Calculated properties

## Ce3O4Br (space group Cmcm)
r²SCAN+U results
electrons per atom (filled shells, Br 4p): 5.4
band centre from the valence band top (filled shells, Br 4p): -4.84 eV

## Sn4RhNi2 (space group R-3m)
r²SCAN results
electrons per atom (filled shells, Sn 5p): 2.6
band centre from the Fermi level (filled shells, Sn 5p): -3.53 eV

## α-eucryptite (AlLiSiO4)
r²SCAN results
electrons per atom (filled shells, Al 3p): 0.7
band centre from the valence band top (filled shells, Al 3p): -3.48 eV
electrons per atom (filled shells, Si 3p): 0.9
band centre from the valence band top (filled shells, Si 3p): -3.96 eV
electrons per atom (filled shells, O 2p): 5.2
band centre from the valence band top (filled shells, O 2p): -2.31 eV

## C18H17FN2O (space group P-1)
r²SCAN+rVV10 results
electrons per atom (filled shells, N 2p): 3.4
band centre from the valence band top (filled shells, N 2p): -4.93 eV
electrons per atom (filled shells, F 2p): 5.2
band centre from the valence band top (filled shells, F 2p): -6.79 eV

## Al3RhNi2Hf3 (space group P-62m)
r²SCAN results
electrons per atom (filled shells, Hf 5d): 3.0
band centre from the Fermi level (filled shells, Hf 5d): -2.47 eV
electrons per atom (filled shells, Ni 3d): 8.8
band centre from the Fermi level (filled shells, Ni 3d): -2.41 eV
electrons per atom (filled shells, Rh 4d): 8.5
band centre from the Fermi level (filled shells, Rh 4d): -3.19 eV

## PbSe2 (space group I4/mcm)
r²SCAN+rVV10 results
electrons per atom (filled shells, Pb 6s): 2.0
band centre from the Fermi level (filled shells, Pb 6s): -7.92 eV
electrons per atom (filled shells, Pb 6p): 1.6
electrons per atom (filled shells, Se 4p): 4.3
band centre from the Fermi level (filled shells, Se 4p): -3.22 eV

## cobalt zirconium hexafluoride (space group R-3m)
r²SCAN+U results
electrons per atom (filled shells, Co 3d): 7.1
band centre from the valence band top (filled shells, Co 3d): -2.01 eV
electrons per atom (filled shells, Zr 4d): 1.5
band centre from the valence band top (filled shells, Zr 4d): -4.88 eV
electrons per atom (filled shells, F 2p): 5.6
band centre from the valence band top (filled shells, F 2p): -3.93 eV

## Pt2Rh3La (space group P6/mmm)
r²SCAN results
electrons per atom (filled shells, Pt 5d): 8.8
band centre from the Fermi level (filled shells, Pt 5d): -3.31 eV

## MgAu6Sn (space group P4/mmm)
r²SCAN results
electrons per atom (filled shells, Au 5d): 9.8
band centre from the Fermi level (filled shells, Au 5d): -4.65 eV
electrons per atom (filled shells, Sn 5s): 1.7
band centre from the Fermi level (filled shells, Sn 5s): -7.29 eV
electrons per atom (filled shells, Sn 5p): 2.9
band centre from the Fermi level (filled shells, Sn 5p): -3.99 eV

## ordered Cs0.5K0.5CuI2 (space group I222)
r²SCAN+rVV10 results
electrons per atom (filled shells, Cs 5p): 6.0
band centre from the valence band top (filled shells, Cs 5p): -7.89 eV
electrons per atom (filled shells, K 3p): 6.0
band centre from the valence band top (filled shells, K 3p): -13.71 eV
electrons per atom (filled shells, Cu 3d): 9.8
band centre from the valence band top (filled shells, Cu 3d): -1.05 eV

## Al2Zn3Mg2 (space group C2/m)
r²SCAN results
electrons per atom (filled shells, Zn 3d): 10
band centre from the Fermi level (filled shells, Zn 3d): -7.73 eV
electrons per atom (filled shells, Al 3p): 3.0
band centre from the Fermi level (filled shells, Al 3p): -3.66 eV

## SnPd6Sr2B (space group R-3m)
r²SCAN results
electrons per atom (filled shells, B 2p): 2.5
band centre from the Fermi level (filled shells, B 2p): -4.28 eV

## C12H8Br2MnN4 (space group Pnnm)
r²SCAN+rVV10 results
electrons per atom (filled shells, H 1s): 0.6
band centre from the valence band top (filled shells, H 1s): -6.79 eV
electrons per atom (filled shells, Br 4p): 5.6
band centre from the valence band top (filled shells, Br 4p): -2.31 eV

## Mg5AgAu2In2 (space group P4/mbm)
r²SCAN results
electrons per atom (filled shells, Ag 4d): 9.9
band centre from the Fermi level (filled shells, Ag 4d): -5.60 eV
electrons per atom (filled shells, Au 5d): 9.8
band centre from the Fermi level (filled shells, Au 5d): -5.29 eV
electrons per atom (filled shells, In 5s): 1.5
band centre from the Fermi level (filled shells, In 5s): -5.20 eV

## Zn2ZrLa (space group P4/mmm)
r²SCAN results
electrons per atom (filled shells, Zn 3d): 9.9
band centre from the Fermi level (filled shells, Zn 3d): -7.22 eV

## GaIn2Sr2 (space group C2/m)
r²SCAN results
electrons per atom (filled shells, Ga 4p): 2.6
band centre from the Fermi level (filled shells, Ga 4p): -2.30 eV